monoclinic HfO₂(1̄11) hydroxylated to 2.3 bridged and 2.3 terminal OH groups/nm², C atom (bonded to 3 H and N; one of 3 alike) of intact adsorbed NMe3, areal coverage of 0.76 per square nanometer | r2SCAN on r2SCAN+rVV10 geometries | Bader charge on C in the ground state: 0.27 e | atoms-in-molecules (AIM) charge on C with the core vacancy present and its charge counted: -0.83 e | ΔN_Bader of the adsorbate (core-hole state minus ground state, overestimates charge transfer): 0.12 | max–min spread in initial-state C 1s chemical shifts among like atoms: 0.19 eV
Rh [Fm-3m], step along [011] on the (100) surface, unreconstructed, one layer high, from the vicinal (5 -1 1) surface with terraces 6.7 Å wide | DFT (PBEsol) (remark: such dipoles came out smaller than the few measured ones) | step dipole moment per repeat unit (positive when it reduces the work function): 0.097 D
anatase TiO₂ supercell of 8 formula units with 2 Ti replaced by Al and 1 O vacancy, most stable ordering identified (P1̄), optimized at zero stress | r2SCAN+rVV10 (remark: not checked against measurements; the anatase cell is partly reconstructed; a lower form of the anatase cell exists) | effective coordination number (ECN) of titanium: 5.4 | maximum displacement of titanium atoms from their ideal sites: 0.50 Å | maximum displacement of oxygen atoms from their ideal sites: 1.28 Å
wurtzite CdS [P63mc], As on S's site | DD-RSH-CAM (remark: this method missed its lab check on levels) | zero-phonon energy for electron capture at a centre of charge 0: 1.42 eV | Franck-Condon shift dFC for capture of an electron by a center of charge 0: 0.51 eV | mean phonon energy ħω for electron capture at q = 0: 23 meV | lower limit of the Huang-Rhys parameter for electron capture at q = 0: 22.1 | classical electron capture barrier ΔEb (initial charge 0): 0.41 eV | emission peak energy for radiative electron capture in charge state 0: 0.91 eV
aqueous oxidation of the Si-Si bond of SiH3-SiH3 (a cluster model of silicon) by peracetic acid with HF, 3 extra explicit H2O, preassociated etchant at 1 mol/L, concerted oxidation | PBE0-D3(BJ)/SMD//B3LYP-D4 (remark: this method missed its lab check; the change with temperature is unreliable) | log₁₀(k_TST/s⁻¹) per bond (80 °C, [preassociated etchant] = 1 M): -4.1
P in place of one Cu atom 3.5 Å below the Al-terminated θ-CuAl2(001) surface | r2SCAN+rVV10 on rescaled rev-vdW-DF2 geometries (remark: the same calculation in rev-vdW-DF2 missed its lab check on pure metals) | substitution energy of P for Cu (P referenced to gas-phase PH₃ minus 3/2 H₂, Cu to solid Cu): 1.16 eV
MoP [P-6m2], free-standing 0.76 nm diameter [0001] nanowire, 10 atoms per repeat, as Mo5P5 | PBEsol on rescaled r2SCAN geometries (remark: not checked against measurements) | excess energy with respect to bulk at 0 K: 1.067 eV atom⁻¹ | excess energy per unit nominal surface area at 0 K: 2.28 J/m2
second transition state in the aqueous cleavage of the Si-O bond of Si(OH)3-OB(OH)3⁻ (a cluster model of borosilicate glass) by HF with H3O⁺, 3 further explicit waters, etchant at 1 mol/L, its parts already together, associative path; at this point: H transfer | ωB97M-V/SMD//B3LYP-D4 | WBI(Si–O_leaving): 0.72 | IAO net charge q(Si) of the central atom: 1.91 e | IAO atomic charge on the departing O atom: -0.90 e